First-principles data

| compound | space group | functional | result |
|---|---|---|---|
| CdAl22SiSb24 | P-42m | r²SCAN+rVV10 | B0 56 GPa |
| MoBSe3 (0001) | P-3m1 | r²SCAN+rVV10 | surface energy γ 0.17 J/m² |
| Be3PdTe4 | P-4m2 | hybrid DFT (HSE06) | calculated band gap 1.06 eV |
| MgAl3Si5 | P-43m | DFT (r2SCAN) | inverse absorption coefficient α⁻¹ at 30.4 nm from time-dependent density functional theory 471.1 nm; inverse absorption coefficient α⁻¹ at 58.4 nm from time-dependent density functional theory 154.4 nm; reflectivity at 30.4 nm (TDDFT) 0.10 %; reflectivity at 58.4 nm (TDDFT) 2.8 % |
| barium diselenide | C2/c | full matrix elements in PBEsol, on HSE06's bands | μp (full-matrix-element calculation) 4 cm²/Vs |
| Sr4SnO6 | R-3c | PBEsol, with HSE06's band energies | weighted electron mobility μ(m*_DOS/me)^(3/2) 18 cm²/Vs; μn (∥ c) 91 cm²/Vs |
| Hf2Ru3Sb2 | R3m | an optimally tuned hybrid (PBE-based) | optimally tuned short-range exact-exchange fraction 4.1 %; spread Ω of the Wannier function used in the optimal tuning 2.69 Å² |
| Ca4IrIn | C2/c | DFT (r2SCAN) | cell volume per atom 29.5 Å^3/atom |